DFT results

DFT (PBEsol) predicts that Hg2Pb4SnTe8Zn in C2/m has an energy of formation of -0.2 eV per atom. MS0 gives tungsten-site chromium (Cr_W) in O6Rh2W in P42/mnm (1/4 substitution) a density of states within about 0.4 eV of the Fermi level of 0.205 states/eV per atom, a net spin moment of the cell of 0.000 μB and a largest spin moment on one atom of 2.296 μB. DFT (r2SCAN) predicts that nickel-site bismuth (Bi_Ni) in Al2NiO4 in I41/amd (1/4 substitution) (remark: doubtful: it includes the strain energy of another functional's geometry) has a substitution energy of 1.1 eV. DFT (PBEsol) gives AlInScY in F-43m a computed band gap of 0.0 eV. mBEEF predicts that an Al2Ga2NP3(11-20) slab in R3m (7.3 Å thick) (remark: doubtful: it includes the strain energy of another functional's geometry) has a surface energy of 0.5 J/m². hybrid DFT (HSE06) gives a (110) slab of Ag2RuSc3 (ca. 9 Å thick, in the ordered crystal's own setting, outermost Ag sites occupied by Cd) a work function of 4.0 eV. DFT (r2SCAN) gives silicon-site aluminum (Al_Si) in Ba3Ga4Si2 in C2/m (1/6 substitution) a lattice constant a of 12.72 Å, a lattice constant b of 4.334 Å, a lattice constant c of 9.094 Å, a mean distance from the doped site to its 3 nearest neighbours of 2.528 Å and a change in volume per atom of 1.375 %. hybrid DFT (HSE06) gives the neutral magnesium self-interstitial (Mg_i) in MgSe3TeZn3 in P3m1 (32-atom supercell, referenced to the pure elements) a defect formation energy of 1.1 eV. MS2 predicts that an AsRhTi(110) slab in F-43m (4.1 Å thick) has an ionization potential of 4.2 eV. r²SCAN+SOC predicts that a Cu2Nb(10-10) slab in P63/mmc (4.2 Å thick) (remark: doubtful: it includes the strain energy of another functional's geometry) has a surface energy of 1.9 J/m². PET-OMat-S (machine-learned potential) gives Cd substituting for Sn in CaLaPt4Sn2 in P-6m2 (1 in 8) a substitution energy of 0.7 eV. DFT (r2SCAN) predicts that CaPdPt2Sr3 in R3m has a density of 6.953 g/cm³, a mean distance to the nearest neighbour of 3.062 Å, a lattice constant a of 5.154 Å, a lattice constant c of 24.90 Å, a mean distance from Ca to its 5 nearest neighbours of 3.093 Å and a mean distance from Sr to its 5 nearest neighbours of 3.151 Å. rev-vdW-DF2 predicts that Ni3CuAl4 in Pmmm has a density of states within about 0.4 eV of the Fermi level of 0.332 states/eV per atom. rev-vdW-DF2 gives an AsS5Sc6(010) slab in C2/m (16.5 Å thick) a density of states within about 0.2 eV of the Fermi level of 0.491 states/eV per atom. r²SCAN+D3(BJ) gives As3Ge2Li in Imm2 a density of states within about 0.4 eV of the Fermi level of 0.070 states/eV per atom. AM05 gives a Br4HgTl2(001) slab in C2/m (7.7 Å thick) an electron affinity of 3.0 eV.